compound  space group  functional  result  measured
MoB2 (molybdenum diboride)  #194  DFT (PBEsol)  C33 704.2 GPa; C44 234.5 GPa; Poisson's ratio (Voigt–Reuss–Hill average) 0.204; longitudinal sound velocity vl (polycrystalline) 9.315 km/s; S-wave velocity of the polycrystalline material 5.683 km/s; θD^el 897.9 K  MoB2 (phase not stated): Debye temperature = 534 K (calorimetric, low-temperature heat capacity)
CTi6Zn2  #123  HSE06 hybrid DFT  C33 222.6 GPa; C44 103.7 GPa; Poisson's ratio (Voigt–Reuss–Hill average) 0.214; longitudinal sound velocity vl (polycrystalline) 7.164 km/s; S-wave velocity of the polycrystalline material 4.322 km/s; θD^el 575.9 K  -
Al2LaMgPt2  #164  DFT (PBEsol)  C33 116.1 GPa; C44 16.50 GPa; Poisson's ratio (Voigt–Reuss–Hill average) 0.373; longitudinal sound velocity vl (polycrystalline) 4.017 km/s; S-wave velocity of the polycrystalline material 1.805 km/s; θD^el 225.9 K  -
GeMgTe2  #166  DFT (PBEsol)  C33 80.34 GPa; C44 36.98 GPa; Poisson's ratio (Voigt–Reuss–Hill average) 0.255; longitudinal sound velocity vl (polycrystalline) 4.096 km/s; S-wave velocity of the polycrystalline material 2.348 km/s; θD^el 262.0 K  -
Ca3Zn  #187  DFT (PBEsol)  C33 45.66 GPa; C44 9.46 GPa; Drude ħω_p (rms average over x, y and z) 3.107 eV; ωp (basal plane) 2.710 eV; ħω_p,c 3.778 eV; ρ0λ averaged over transport directions 20.38 10⁻¹⁶ Ω m²  -
BiLiSr  #109  DFT (PBEsol)  C33 68.56 GPa; C44 14.45 GPa; Poisson's ratio (Voigt–Reuss–Hill average) 0.246; longitudinal sound velocity vl (polycrystalline) 3.110 km/s; S-wave velocity of the polycrystalline material 1.804 km/s; θD^el 192.8 K  -
LuRu3Ta2  #123  DFT (PBEsol)  C33 254.4 GPa; C44 82.43 GPa; Drude ħω_p (rms average over x, y and z) 3.911 eV; ωp (basal plane) 4.321 eV; ħω_p,c 2.922 eV; ρ0λ averaged over transport directions 13.13 10⁻¹⁶ Ω m²  -
Ti2Pt2AlSb  I-42d  DFT (PBEsol)  C33 213.4 GPa; C44 74.91 GPa; Poisson's ratio (Voigt–Reuss–Hill average) 0.317; longitudinal sound velocity vl (polycrystalline) 4.975 km/s; S-wave velocity of the polycrystalline material 2.573 km/s; θD^el 324.1 K  -